Sc<sub>2</sub>YLaGe<sub>2</sub>O<sub>10</sub> in C2 by rVV10 (remark: doubtful: it includes the strain energy of another functional's geometry) → mixing energy relative to LaScGeO<sub>5</sub> and YScGeO<sub>5</sub> in the C2/c structure -0.286 meV/atom
Y<sub>2</sub>GeSi<sub>2</sub> in Immm by r²SCAN → mass per unit volume 4.909 g/cc, average distance from each atom to its closest neighbor 2.695 angstrom, cell length a 4.022 angstrom, b 6.142 angstrom, unit-cell parameter c 8.398 angstrom
CaWO4 in I41/a, +1% uniaxial strain along [001] by RS-DDH → calculated energy band gap 6.74 eV
Mn2CoGe in F-43m, -1% biaxial strain in the (001) plane by GGA-PBEsol → lowest ω<sub>opt</sub>(Γ) (< 0 if imaginary) 215.5 cm⁻¹
Mn<sub>2</sub>Sr<sub>2</sub>OS<sub>2</sub>F<sub>2</sub> in I4/mmm by r2SCAN+rVV10 → maximum site-projected spin moment 4.091 μ_B
Ga<sub>3</sub>In<sub>3</sub>P<sub>4</sub>Sb<sub>2</sub> in P3m1 by r²SCAN → V/N 25.8 Å^3/atom
V<sub>2</sub>Mo in I4<sub>1</sub>/amd by MS-PBEl → calculated energy band gap 0.00 eV
AlGaInPTe<sub>3</sub> in Cm by PET-OMat-S (machine-learned potential) → Voigt–Reuss–Hill shear modulus 19.47 GPa, modulus of elasticity (Hill average) 48.84 GPa, highest Gamma-point phonon wavenumber of the calculated cell 359.3 cm⁻¹, mixing energy relative to Ga<sub>2</sub>AlPTe<sub>3</sub> and In<sub>2</sub>AlPTe<sub>3</sub> in the Cm structure -1.318 meV/atom, VRH Poisson's ratio 0.254, polycrystalline longitudinal elastic wave velocity v<sub>l</sub> 3.479 km/s